* YRhPdIn (space group F-43m), (110) surface, 9.4 Å film: HSE06 (remark: doubtful: it includes the strain energy of another functional's geometry) surface energy 1.04 J/m²
* ordered In0.25Ga0.25Al0.5P (space group I-4): HSE06 theoretical widest gap near the Fermi level 2.345 eV, theoretical gap between filled and empty levels 2.345 eV
* Ti4Tl3InSn4 (space group Cm): r2SCAN (remark: doubtful: the cell and its end members may not have kept one structure) energy of mixing from TiInSn and TiTlSn in the Cmcm structure 71.81 meV/atom
* Co2Pt, (001) film, about 11 Å thick, with Fe for the outermost Co: WC net magnetic moment 1.54 μB per atom
* scheelite-type ScVO4 (space group I41/a), Nb substituting for Sc, 1 in 8: r²SCAN+D3(BJ)-ATM net spin moment of the cell 2 μB, largest spin moment on one atom 0.741 μB
* MgY2Ga2 (space group P4/mbm), point defect Y_Ga (q = 0), 30-atom supercell, elemental reference states: r2SCAN formation energy 2.56 eV
* Hg3SSe2 (space group Cmc2_1), (100) slab, film 12.8 angstroms in thickness: HSE06 (remark: doubtful: it includes the strain energy of another functional's geometry) surface energy 0.10 J/m²
* ordered In0.5Ga0.5MnO3 (space group R3), point defect Ge_Ga, substitution level 1/4: r2SCAN theoretical widest gap near the Fermi level 0.333 eV, theoretical gap between filled and empty levels 0.000 eV
* Sr2Pd4CuSi3 (space group P-4m2), point defect Sb_Si (4-fold site), substitution level 1/12: PBEsol substitution energy -0.22 eV
* Mg5Pd6Sn (space group P2/m): SevenNet-0 (machine-learned potential) (remark: doubtful) lowest optical phonon at the zone centre (negative if imaginary) 30.70 cm⁻¹
* Hf6TiMoC6N2 (space group Imm2): PBEsol reflectance at 589 nm 34.12 %, refractive index at 589 nm 2.753, extinction coefficient at 589 nm 1.622, refractive index at 193 nm 2.146, extinction coefficient at 193 nm 2.063
* LaRuGeSi2 (space group I4mm), Sr substituting for La, 1 in 9: HSE06 density of states within about 0.4 eV of the Fermi level 0.302 states/eV per atom
* MnNi3Zn2 (space group P-3m1), (10-10) surface, 7.0 Å film: HSE06 net magnetic moment 1.01 μB per atom
* LaAuAs (space group P6_3/mmc): r²SCAN+SOC density of states within about 0.4 eV of the Fermi level 0.599 states/eV per atom
* SrLaAuSTe2 (space group Cmcm), (010) slab, film 14.4 angstroms in thickness: r2SCAN ionization potential 3.83 eV
* chalcopyrite CuBSe2 (space group I-42d), point defect Fe_Cu, substitution level 1/8: WC net spin moment of the cell 3 μB, largest spin moment on one atom 2.656 μB